Calculated properties

When a surface O atom (bonded to 2 Hf, and to Hf of the adsorbate; 0.1 Å above the adsorbate-free surface's top heavy atom) beside intact adsorbed Hf(NMe2)4 on clean monoclinic HfO2(-111) surface (surface coverage 0.76 nm⁻²) is calculated with r²SCAN+rVV10, the shortest O-Hf bond distance is 2.06 Å, the O-Hf bond length (max) is 2.16 Å and the O–Hf(ads) bond length is 2.17 Å.